Computed values

r2SCAN+rVV10 gives LaPtSb (P63mc) an electrons per atom (filled shells, Sb 5s) of 1.5, a band centre from the Fermi level (filled shells, Sb 5s) of -10.23 eV, an electrons per atom (filled shells, Sb 5p) of 3.6 and a band centre from the Fermi level (filled shells, Sb 5p) of -3.40 eV.